Computed values

Zr8GeSi7 [P-1]
functional: r2SCAN
modulus of elasticity in shear: 96 GPa
tensile modulus: 236 GPa

Nd3Au3Bi4 [I-43d]
functional: r2SCAN+rVV10
modulus of elasticity in shear: 40 GPa
tensile modulus: 102 GPa

Sr2LuRuO6 [P21/c]
functional: r2SCAN
modulus of elasticity in shear: 79 GPa
tensile modulus: 202 GPa

PtAlO4 [Cmmm]
functional: r2SCAN
modulus of elasticity in shear: 113 GPa
tensile modulus: 293 GPa

D019 Ti3Ga
functional: r2SCAN
modulus of elasticity in shear: 59 GPa
tensile modulus: 154 GPa

Sr2AlO4 [I4/mmm]
functional: r2SCAN
modulus of elasticity in shear: 64 GPa
tensile modulus: 164 GPa

HfNbB2 [Amm2]
functional: r2SCAN
modulus of elasticity in shear: 187 GPa
tensile modulus: 442 GPa

Ti8C3N4 [R-3m]
functional: r2SCAN
modulus of elasticity in shear: 181 GPa
tensile modulus: 439 GPa

Y3Ag [Pnma]
functional: r2SCAN
modulus of elasticity in shear: 23 GPa
tensile modulus: 58 GPa

L12 NbRu3
functional: PBEsol
modulus of elasticity in shear: 143 GPa
tensile modulus: 370 GPa

K4ThO4 [C2/m]
functional: r2SCAN
modulus of elasticity in shear: 17 GPa
tensile modulus: 43 GPa

YAg4Zn2 [I4/mmm]
functional: r2SCAN
modulus of elasticity in shear: 22 GPa
tensile modulus: 61 GPa

K2PdC2 [P-3m1]
functional: r2SCAN
modulus of elasticity in shear: 16 GPa
tensile modulus: 42 GPa

FeCrWO6 [P42nm]
functional: r2SCAN+U
modulus of elasticity in shear: 107 GPa
tensile modulus: 277 GPa

Sc4Bi3Te [Cmmm]
functional: r2SCAN
modulus of elasticity in shear: 38 GPa
tensile modulus: 96 GPa

As2P3Se9 [P21/c]
functional: r2SCAN+rVV10
modulus of elasticity in shear: 15 GPa
tensile modulus: 36 GPa

NaInGeSe4 [I-4]
functional: r2SCAN
modulus of elasticity in shear: 9 GPa
tensile modulus: 24 GPa

Na5Co3F12 [P-1]
functional: r2SCAN+U
modulus of elasticity in shear: 24 GPa
tensile modulus: 63 GPa

NaZn2AlS4 [I-42m]
functional: r2SCAN+rVV10
modulus of elasticity in shear: 21 GPa
tensile modulus: 58 GPa

Ba2VCl6 [P21/c]
functional: r2SCAN
modulus of elasticity in shear: 12 GPa
tensile modulus: 31 GPa

Y3NiGe2 [Pnma]
functional: r2SCAN+rVV10
modulus of elasticity in shear: 50 GPa
tensile modulus: 126 GPa

HfAl4C4 [P-3m1]
functional: r2SCAN
modulus of elasticity in shear: 134 GPa
tensile modulus: 326 GPa

Cu15Si4 [I-43d]
functional: r2SCAN
modulus of elasticity in shear: 63 GPa
tensile modulus: 168 GPa

orthorhombic MnNiGe [Pnma]
functional: r2SCAN
modulus of elasticity in shear: 52 GPa
tensile modulus: 136 GPa